Simulation summary

PBEsol gives MgTiO3 in Cmcm (on the lattice of MgSiO3) a calculated direct gap E_g,dir of 1.770 eV. When unstrained MgTiO3 (R-3) is measured, the band gap is 3.7 eV (298 K). evGW@r2SCAN predicts that O9Pb2SnTi3 in No. 65 has a calculated direct gap E_g,dir of 2.834 eV and a median optical excitation energy of 6.859 eV.